With r²SCAN+D3(BJ)-ATM, we obtain for an Y dopant on a Ti site in δ′-dititanium nitride (I4<sub>1</sub>/amd, #141) (1/20 substitution) a density of states within about 0.4 eV of the Fermi level of 0.478 states/eV per atom. With HSEsol, we obtain for Al4 Ga3 Sr2 Zn1 (P-4m2, #115) a density of states within about 0.4 eV of the Fermi level of 0.201 states/eV per atom. With HSEsol, we obtain for Mo2 N3 Ta1 (P-31m, #162) a density of states within about 0.4 eV of the Fermi level of 0.356 states/eV per atom. With r²SCAN, we obtain for Sc3 Si1 Te2 (C2/m, #12) a density of states within about 0.4 eV of the Fermi level of 0.415 states/eV per atom. With PBEsol, we obtain for O4 Ta1 W1 (Pmn2<sub>1</sub>, #31) a density of states within about 0.4 eV of the Fermi level of 0.374 states/eV per atom, a shear modulus (Hill average) of 128.3 GPa, a Young's modulus (Hill average) of 335.3 GPa, a Poisson's ratio (Hill average) of 0.307, a longitudinal speed of sound in a polycrystal of 6.625 km/s and a transverse speed of sound in a polycrystal of 3.495 km/s. With optB86b-vdW, we obtain for Hf2Si (I4/mcm) a density of states within about 0.4 eV of the Fermi level of 0.463 states/eV per atom. Calculations on a neutral C monovacancy in C1 N2 Zr3 (P-6m2, #187) (cell size N<sub>atoms</sub> = 36) with BEEF-vdW yield a density of states within about 0.4 eV of the Fermi level of 0.301 states/eV per atom. Calculations on L12 TiPt<sub>3</sub> with LDA yield a density of states within about 0.4 eV of the Fermi level of 0.723 states/eV per atom. Calculations on Pt substituting for Cu in L12 PdCu3 (Pm-3m) (1 in 24) with WC yield a density of states within about 0.4 eV of the Fermi level of 0.446 states/eV per atom. Calculations on Co4NiAl3 (Cmmm) with PBEsol yield a density of states within about 0.4 eV of the Fermi level of 0.811 states/eV per atom, a spin polarisation near the Fermi level of -18.72 %, a largest spin moment on one atom of 0.381 μB, a magnetocrystalline anisotropy (positive for an easy axis) of -0.013 meV/atom, a magnetocrystalline anisotropy per volume (positive for an easy axis) of -0.193 MJ/m³ and an orbital moment of the most magnetic element of 0.047 μB. With PBEsol, we obtain for Cd substituting for Mg (next to 3 In, 3 Ir, 4 Mg and 1 Ni) in Mg4IrNiIn2 (P-6m2) (1 in 16) a density of states within about 0.4 eV of the Fermi level of 0.459 states/eV per atom. With LDA, we obtain for Ge1 Ni1 Pt5 Si2 (C2, #5) a density of states within about 0.4 eV of the Fermi level of 0.334 states/eV per atom. Calculations on neutral Bi on the Mg site (site 5 of 5) in Bi1 In3 Mg12 (P4/mmm, #123) (cell size N<sub>atoms</sub> = 32) with HSE12s (remark: doubtful) yield a density of states within about 0.4 eV of the Fermi level of 0.338 states/eV per atom. Calculations on a Cd dopant on a Ta site in C15 TaV<sub>2</sub> (1/8 substitution) with HSE06 yield a density of states within about 0.4 eV of the Fermi level of 0.634 states/eV per atom. With r²SCAN-L, we obtain for Au1 In6 Pd5 (P2/m, #10) a density of states within about 0.4 eV of the Fermi level of 0.330 states/eV per atom. With SOGGA, we obtain for B1 Mn6 Si2 (P-62m, #189) a density of states within about 0.4 eV of the Fermi level of 0.947 states/eV per atom, a spin polarisation near the Fermi level of 39.01 % and a largest spin moment on one atom of 1.985 μB.